- SrHgO2 (R-3m, No. 166), temperature: 300 K: DFT-r2SCAN lattice thermal conductivity within one 100 nm grain (a) 5.3 W/(m K), lattice thermal conductivity within one 100 nm grain (b) 5.3 W/(m K), lattice thermal conductivity within one 100 nm grain (c) 8.7 W/(m K)
- Ba3AlO4 (Pnma, No. 62): DFT-r2SCAN mean phonon frequency (Ba) 96 cm-1, mean phonon frequency (Al) 485 cm-1, mean phonon frequency (O) 349 cm-1